TiAl2 (Cmmm), (010) surface, 12.1 Å film by PW91 -> WF 4.26 eV
InAlN2 (I-42d), Hg substituting for Al, 1 in 10 by PBEsol -> ΔE_sub 6.73 eV
Ta₃NbN₄O₄ (P1, #1) by LAK (remark: doubtful) -> average electron effective mass 1.89 m0
FeB-type lanthanum monosilicide(010), t_film = 6.0 Å by PBE -> ⟨dNN⟩ 2.775 Å, geometric slab thickness excluding atomic radii 4.096 Å, shortest nearest-neighbor distance 2.408 Å
Ti₅S₈ (C2/m, #12), N-for-S substitution (site 2 of 3), substitution level 1/16 by GFN1-xTB (tight binding) (remark: doubtful: it relaxed to a cell whose proportions differ from the given one's by over 8%) -> electronic density of states near the Fermi level (within about 0.4 eV) 1.380 states/eV per atom
AlBN₂(010) (Cm, #8), t_film = 4.1 Å by HSE06@PBE -> E_vac − E_CBM 3.18 eV
MgSiO3 (C2/m), neutral Si vacancy, 30-atom cell by PBE -> mean outward displacement of first-shell atoms from the defect site 0.243 Å, largest displacement of a host atom 0.613 Å
ordered Ga₀.₈Al₀.₂Sb (Cm, #8), Ge-for-Sb substitution (site 3 of 5), substitution level 1/15 by PBE (remark: doubtful: it includes the strain energy of another functional's geometry) -> ΔE_sub 0.49 eV